## Si(111) with one H on each top Si atom, etch step (*Si)3SiH + HF(g) + HF(g) → (*Si)3SiF + HF(g) + H2(g) (HF replacing H, with a second HF as the proton's relay), 1.15 nm² cell
ωB97M-V//r2SCAN+rVV10 results
remark: not checked against measurements
co-adsorption energy of both molecules before reaction (negative if bound): -0.44 eV
reaction energy ΔE = E(separated products) − E(separated reactants): -0.94 eV
reaction energy before product desorption, relative to the separated reactants: -1.25 eV
desorption energy (E_des) of both product molecules: 0.32 eV

## hydroxylated α-cristobalite SiO2(101) with 4.9 single silanols per nm², reaction O-Sn(NMe2)3* + H2O + H2O → O-Sn(NMe2)2(OH)* + HNMe2 + H2O (co-reactant's ligand exchange; following O-H* + Sn(NMe2)4 → O-Sn(NMe2)3* + HNMe2; the grafted Sn is bonded to one O of the surface), 1.63 nm² cell
HSE06-D3(BJ)//r2SCAN+rVV10 results
remark: not checked against measurements
co-adsorption energy of both molecules before reaction, negative if bound: -1.19 eV
net reaction energy including product desorption, from separated reactants to separated products: -0.15 eV
reaction energy from separated reactants to separated products, best site found: -0.24 eV
reaction energy ΔE, separated reactants → adsorbed products (before desorption): -1.44 eV
desorption energy E_des of both volatile products: 1.29 eV